1. SrScAs (P4/nmm), (100) surface, 14.9 Å film: HSE06 hybrid DFT N(E) within ~0.2 eV of E<sub>F</sub> 0.480 states/eV per atom
2. Cu<sub>2</sub>P (P4/nmm), (100) surface, 10.9 Å film: r2SCAN meta-GGA N(E) within ~0.2 eV of E<sub>F</sub> 0.346 states/eV per atom
3. PtNiAl2, (110) film, about 8 Å thick, with Ti for the outermost Al: DFT (PBEsol) (remark: doubtful) N(E) within ~0.2 eV of E<sub>F</sub> 0.672 states/eV per atom
4. MgRuNiAl (F-43m), (110) surface, 8.4 Å film: HSE06 hybrid DFT (remark: doubtful) N(E) within ~0.2 eV of E<sub>F</sub> 0.451 states/eV per atom
5. Ba3Pd3Cu (C2/m), (001) surface, 14.9 Å film: DFT (PBEsol) N(E) within ~0.2 eV of E<sub>F</sub> 0.344 states/eV per atom
6. BaMg<sub>2</sub>AuSi (I4mm), (100) surface, 4.5 Å film: HSEsol (remark: doubtful) N(E) within ~0.2 eV of E<sub>F</sub> 0.480 states/eV per atom
7. Pd4Al (P213), (001) surface, 6.6 Å film: DFT-LDA N(E) within ~0.2 eV of E<sub>F</sub> 0.618 states/eV per atom
8. Fe<sub>2</sub>PtPdNi<sub>2</sub> (P4/mmm), (101) surface, 5.1 Å film: HSE12s (remark: doubtful: the run may have ended in a false, metastable or unconverged electronic or spin state) N(E) within ~0.2 eV of E<sub>F</sub> 0.315 states/eV per atom, spin polarisation in the vicinity of the Fermi level -12.45 %, highest spin moment of any atom 3.503 Bohr magnetons
9. Sc3Zr, (0001) film, about 8 Å thick, with Y for the outermost Sc: HSE06 hybrid DFT N(E) within ~0.2 eV of E<sub>F</sub> 1.001 states/eV per atom
10. Pd2Cu7 (P-31m), (0001) surface, 12.5 Å film: HSE06 hybrid DFT N(E) within ~0.2 eV of E<sub>F</sub> 0.237 states/eV per atom
11. TiRh<sub>6</sub>Al<sub>5</sub> (Cmmm), (010) surface, 6.3 Å film: mBEEF (remark: doubtful) N(E) within ~0.2 eV of E<sub>F</sub> 0.667 states/eV per atom
12. CoPdSi (P4/nmm), (100) surface, 14.0 Å film: DFT (PBEsol) N(E) within ~0.2 eV of E<sub>F</sub> 0.839 states/eV per atom, spin polarisation in the vicinity of the Fermi level -36.62 %, highest spin moment of any atom 0.810 Bohr magnetons